Calculations on an O atom (of a hydroxyl; neighbours In at 2.20 Å (which has 6 O), In at 2.21 Å (5 O); H at 1.002 Å; 1.0 Å from the defect) at interstitial H (charge +1; as a hydroxyl; nearest metals In at 2.4 Å, In at 2.6 Å, Ga at 3.0 Å, In at 3.1 Å and In at 3.3 Å) in amorphous mixed oxide of indium, gallium and zinc in the atomic proportions 3:2:1 (broadening width 1 eV, energies corrected to reproduce the experimental peak in ZnO) with r²SCAN with half a core hole (remark: not checked against measurements; a learned potential made the glass) yield a peak cross-section of the O K-edge absorption (1st of 2 peaks) of 0.97 Mb and a peak cross-section of the O K-edge absorption (2nd of 2 peaks) of 1.31 Mb.
Calculations on an O atom (neighbours Ga at 1.83 Å (which has 4 O), Ga at 1.89 Å (4 O), In at 2.20 Å (6 O)) in low-density amorphous InGaZnO4 (5.53 g/cm³) (no defects, quench #5, broadening = 1 eV, energy calibrated to expt. ZnO peak) with r²SCAN with a full core hole (remark: not checked against measurements; a learned potential made the glass) yield a peak cross-section of the O K-edge absorption (1st of 2 peaks) of 1.27 Mb and a peak cross-section of the O K-edge absorption (2nd of 2 peaks) of 0.98 Mb.
With LAK with a full core hole on r²SCAN geometries, we obtain for an O atom (neighbours Ga at 1.81 Å (which has 4 O), Zn at 1.90 Å (4 O), Zn at 1.90 Å (4 O); 3.13 Å from the defect) at an O vacancy (charge +2; the missing O was bonded to 2 Ga and 2 Zn; nearest metals Ga at 2.1 Å, Zn at 2.2 Å, Ga at 2.4 Å, Ga at 3.5 Å and Zn at 3.5 Å) in amorphous gallium-zinc oxide (2:1 Ga:Zn) (broadening width 1 eV, energies corrected to reproduce the experimental peak in ZnO) (remark: not checked against measurements; a learned potential made the glass; includes a lasting rearrangement of the glass) a peak cross-section of the O K-edge absorption (the only peak) of 1.23 Mb.
Calculations on an O atom (neighbours Ga at 1.84 Å (which has 4 O), In at 2.03 Å (5 O), Zn at 2.07 Å (5 O)) in amorphous In-Ga-Zn oxide (In:Ga:Zn = 1:4:1) (defect-free, quenched sample 1, 1 eV broadening, energy scale calibrated to ZnO's measured peak) with r²SCAN with a full core hole (remark: not checked against measurements; a learned potential made the glass) yield a peak cross-section of the O K-edge absorption (1st of 3 peaks) of 0.97 Mb, a peak cross-section of the O K-edge absorption (2nd of 3 peaks) of 0.81 Mb and a peak cross-section of the O K-edge absorption (3rd of 3 peaks) of 0.77 Mb.
Calculations on an O atom (neighbours In at 2.03 Å (which has 5 O), In at 2.08 Å (3 O), In at 2.09 Å (5 O); 2.55 Å from the defect) at an O vacancy (charge 0; the missing O was bonded to 3 In; nearest metals In at 1.5 Å, In at 2.2 Å, In at 2.6 Å, In at 3.5 Å and Zn at 3.5 Å) in amorphous In-Ga-Zn oxide (In:Ga:Zn = 5:1:6) (1 eV broadening, energy scale calibrated to ZnO's measured peak) with r²SCAN with half a core hole (remark: not checked against measurements; a learned potential made the glass; includes a lasting rearrangement of the glass) yield a peak cross-section of the O K-edge absorption (1st of 4 peaks) of 0.83 Mb, a peak cross-section of the O K-edge absorption (2nd of 4 peaks) of 0.76 Mb, a peak cross-section of the O K-edge absorption (3rd of 4 peaks) of 0.72 Mb and a peak cross-section of the O K-edge absorption (4th of 4 peaks) of 0.62 Mb.
With LAK with a full core hole on r²SCAN geometries, we obtain for an O atom (neighbours In at 2.09 Å (which has 6 O), In at 2.13 Å (6 O), In at 2.28 Å (6 O), Zn at 2.32 Å (4 O)) in amorphous In-Ga-Zn oxide (In:Ga:Zn = 2:1:3) (defect-free, quenched sample 6, 1 eV broadening, energy scale calibrated to ZnO's measured peak) (remark: not checked against measurements; a learned potential made the glass) a peak cross-section of the O K-edge absorption (1st of 2 peaks) of 0.98 Mb and a peak cross-section of the O K-edge absorption (2nd of 2 peaks) of 0.75 Mb.
Calculations on an O atom (neighbours In at 2.19 Å (which has 6 O), In at 2.20 Å (6 O), In at 2.24 Å (6 O), In at 2.36 Å (6 O), In at 2.46 Å (6 O)) in amorphous mixed oxide of indium, gallium and zinc in the atomic proportions 4:1:1 (no defects, quench #6, broadening = 1 eV, energy calibrated to expt. ZnO peak) with r²SCAN with half a core hole (remark: not checked against measurements; a learned potential made the glass) yield a peak cross-section of the O K-edge absorption (1st of 2 peaks) of 1.37 Mb and a peak cross-section of the O K-edge absorption (2nd of 2 peaks) of 1.31 Mb.
Calculations on an O atom (neighbours Ga at 2.04 Å (which has 6 O), In at 2.12 Å (5 O), In at 2.19 Å (6 O), In at 2.26 Å (7 O)) in amorphous indium-gallium oxide (2:1 In:Ga) (no defects, quench #2, broadening = 1 eV, energy calibrated to expt. ZnO peak) with r²SCAN with a full core hole (remark: not checked against measurements; a learned potential made the glass) yield a peak cross-section of the O K-edge absorption (1st of 3 peaks) of 1.25 Mb, a peak cross-section of the O K-edge absorption (2nd of 3 peaks) of 0.72 Mb and a peak cross-section of the O K-edge absorption (3rd of 3 peaks) of 0.68 Mb.
With LAK with a full core hole on r²SCAN geometries, we obtain for an O atom (neighbours Zn at 1.97 Å (which has 5 O), Ga at 1.98 Å (5 O), In at 2.24 Å (5 O), In at 2.41 Å (5 O)) in amorphous In-Ga-Zn oxide (In:Ga:Zn = 2:3:1) (defect-free, quenched sample 4, 1 eV broadening, energy scale calibrated to ZnO's measured peak) (remark: not checked against measurements; a learned potential made the glass) a peak cross-section of the O K-edge absorption (1st of 3 peaks) of 1.04 Mb, a peak cross-section of the O K-edge absorption (2nd of 3 peaks) of 0.77 Mb and a peak cross-section of the O K-edge absorption (3rd of 3 peaks) of 0.42 Mb.
Calculations on an O atom (neighbours Zn at 1.91 Å (which has 4 O), Ga at 1.95 Å (5 O), Zn at 2.01 Å (4 O), Zn at 2.02 Å (5 O)) in amorphous gallium-zinc oxide (1:2 Ga:Zn) (no defects, quench #4, broadening = 1 eV, energy calibrated to expt. ZnO peak) with LAK with a full core hole on r²SCAN geometries (remark: not checked against measurements; a learned potential made the glass) yield a peak cross-section of the O K-edge absorption (1st of 4 peaks) of 1.12 Mb, a peak cross-section of the O K-edge absorption (2nd of 4 peaks) of 0.86 Mb, a peak cross-section of the O K-edge absorption (3rd of 4 peaks) of 0.75 Mb and a peak cross-section of the O K-edge absorption (4th of 4 peaks) of 0.49 Mb.
Calculations on an O atom (neighbours Zn at 1.88 Å (which has 4 O), In at 2.02 Å (5 O), In at 2.08 Å (6 O); 3.49 Å from the defect) at an O vacancy (charge +2; the missing O was bonded to 4 In; nearest metals In at 2.3 Å, In at 2.7 Å, In at 2.7 Å, In at 2.9 Å and In at 3.5 Å) in amorphous In-Zn oxide (In:Zn = 5:1) (1 eV broadening, energy scale calibrated to ZnO's measured peak) with r²SCAN with half a core hole (remark: not checked against measurements; a learned potential made the glass; includes a lasting rearrangement of the glass) yield a peak cross-section of the O K-edge absorption (1st of 5 peaks) of 0.93 Mb, a peak cross-section of the O K-edge absorption (2nd of 5 peaks) of 0.73 Mb, a peak cross-section of the O K-edge absorption (3rd of 5 peaks) of 0.84 Mb, a peak cross-section of the O K-edge absorption (4th of 5 peaks) of 0.82 Mb and a peak cross-section of the O K-edge absorption (5th of 5 peaks) of 0.47 Mb.
With r²SCAN with a full core hole, we obtain for an O atom (neighbours Ga at 1.82 Å (which has 4 O), Ga at 1.85 Å (4 O), Ga at 1.91 Å (4 O); 2.44 Å from the defect) at an O vacancy (charge +2; the missing O was bonded to 3 Ga; nearest metals Ga at 2.1 Å, Ga at 2.4 Å, Ga at 3.0 Å, Ga at 3.1 Å and Ga at 3.6 Å) in amorphous In-Ga oxide (In:Ga = 1:5) (1 eV broadening, energy scale calibrated to ZnO's measured peak) (remark: not checked against measurements; a learned potential made the glass; includes a lasting rearrangement of the glass) a peak cross-section of the O K-edge absorption (1st of 2 peaks) of 1.10 Mb and a peak cross-section of the O K-edge absorption (2nd of 2 peaks) of 1.09 Mb.
With r²SCAN with a full core hole, we obtain for an O atom (neighbours Zn at 1.89 Å (which has 4 O), Zn at 1.91 Å (4 O), In at 2.13 Å (6 O)) in amorphous In-Ga-Zn oxide (In:Ga:Zn = 1:1:2) (defect-free, quenched sample 8, 1 eV broadening, energy scale calibrated to ZnO's measured peak) (remark: not checked against measurements; a learned potential made the glass) a peak cross-section of the O K-edge absorption (1st of 2 peaks) of 0.98 Mb and a peak cross-section of the O K-edge absorption (2nd of 2 peaks) of 1.02 Mb.
With r²SCAN with half a core hole, we obtain for an O atom (neighbours In at 2.14 Å (which has 5 O), In at 2.17 Å (6 O), In at 2.19 Å (5 O), In at 2.25 Å (5 O); 2.91 Å from the defect) at an O vacancy (charge +2; the missing O was bonded to 2 In and 2 Zn; nearest metals Zn at 2.0 Å, In at 2.2 Å, Zn at 2.3 Å, In at 2.4 Å and In at 3.6 Å) in amorphous In-Zn oxide (In:Zn = 2:1) (1 eV broadening, energy scale calibrated to ZnO's measured peak) (remark: not checked against measurements; a learned potential made the glass; includes a lasting rearrangement of the glass) a peak cross-section of the O K-edge absorption (1st of 3 peaks) of 1.16 Mb, a peak cross-section of the O K-edge absorption (2nd of 3 peaks) of 0.83 Mb and a peak cross-section of the O K-edge absorption (3rd of 3 peaks) of 0.76 Mb.
With r²SCAN with half a core hole, we obtain for an O atom (neighbours Ga at 1.82 Å (which has 4 O), Zn at 2.00 Å (4 O), In at 2.16 Å (5 O), In at 2.40 Å (6 O)) in amorphous In-Ga-Zn oxide (In:Ga:Zn = 2:1:2) (defect-free, quenched sample 7, 1 eV broadening, energy scale calibrated to ZnO's measured peak) (remark: not checked against measurements; a learned potential made the glass) a peak cross-section of the O K-edge absorption (1st of 2 peaks) of 0.85 Mb and a peak cross-section of the O K-edge absorption (2nd of 2 peaks) of 1.09 Mb.
Calculations on an O atom (neighbours Zn at 1.95 Å (which has 4 O), In at 2.16 Å (6 O), In at 2.18 Å (6 O), In at 2.24 Å (5 O)) in amorphous mixed oxide of indium, gallium and zinc in the atomic proportions 2:1:1 (no defects, quench #6, broadening = 1 eV, energy calibrated to expt. ZnO peak) with r²SCAN with half a core hole (remark: not checked against measurements; a learned potential made the glass) yield a peak cross-section of the O K-edge absorption (1st of 4 peaks) of 0.91 Mb, a peak cross-section of the O K-edge absorption (2nd of 4 peaks) of 0.99 Mb, a peak cross-section of the O K-edge absorption (3rd of 4 peaks) of 0.91 Mb and a peak cross-section of the O K-edge absorption (4th of 4 peaks) of 0.39 Mb.
With r²SCAN with half a core hole, we obtain for an O atom (of a hydroxyl; neighbours In at 2.21 Å (which has 6 O), In at 2.23 Å (6 O), In at 2.29 Å (6 O); H at 0.972 Å; 0.97 Å from the defect) at interstitial H (charge +1; as a hydroxyl; nearest metals In at 2.6 Å, In at 2.6 Å, In at 2.6 Å, Ga at 2.7 Å and In at 2.8 Å) in amorphous mixed oxide of indium, gallium and zinc in the atomic proportions 3:1:1 (broadening width 1 eV, energies corrected to reproduce the experimental peak in ZnO) (remark: not checked against measurements; a learned potential made the glass; includes a lasting rearrangement of the glass) a peak cross-section of the O K-edge absorption (1st of 2 peaks) of 1.24 Mb and a peak cross-section of the O K-edge absorption (2nd of 2 peaks) of 1.09 Mb.
Calculations on an O atom (neighbours In at 2.06 Å (which has 5 O), In at 2.09 Å (6 O), In at 2.11 Å (5 O)) in amorphous In-Ga oxide (In:Ga = 3:1) (defect-free, quenched sample 6, 1 eV broadening, energy scale calibrated to ZnO's measured peak) with r²SCAN with half a core hole (remark: not checked against measurements; a learned potential made the glass) yield a peak cross-section of the O K-edge absorption (1st of 3 peaks) of 1.17 Mb, a peak cross-section of the O K-edge absorption (2nd of 3 peaks) of 0.90 Mb and a peak cross-section of the O K-edge absorption (3rd of 3 peaks) of 0.80 Mb.
Calculations on an O atom (neighbours Ga at 1.82 Å (which has 4 O), Ga at 1.86 Å (5 O), Ga at 2.16 Å (5 O)) in am-Ga2O3 (quenched structure 6 without defects, reorganized into a lower-energy form, spectrum broadened by 1 eV, energy scale aligned using the measured ZnO peak) with LAK with a full core hole on r²SCAN geometries (remark: not checked against measurements; a learned potential made the glass) yield a peak cross-section of the O K-edge absorption (1st of 3 peaks) of 0.93 Mb, a peak cross-section of the O K-edge absorption (2nd of 3 peaks) of 0.91 Mb and a peak cross-section of the O K-edge absorption (3rd of 3 peaks) of 0.72 Mb.
With r²SCAN with a full core hole, we obtain for an O atom (neighbours Ga at 1.90 Å (which has 4 O), Ga at 2.02 Å (5 O), Zn at 2.06 Å (4 O), Zn at 2.12 Å (4 O); 3.36 Å from the defect) at an O vacancy (charge +2; the missing O was bonded to 1 Ga and 2 Zn; nearest metals Zn at 1.8 Å, Zn at 1.8 Å, Ga at 2.9 Å, Zn at 3.1 Å and Zn at 3.5 Å) in amorphous gallium-zinc oxide (1:5 Ga:Zn) (broadening width 1 eV, energies corrected to reproduce the experimental peak in ZnO) (remark: not checked against measurements; a learned potential made the glass) a peak cross-section of the O K-edge absorption (1st of 3 peaks) of 1.10 Mb, a peak cross-section of the O K-edge absorption (2nd of 3 peaks) of 0.83 Mb and a peak cross-section of the O K-edge absorption (3rd of 3 peaks) of 0.82 Mb.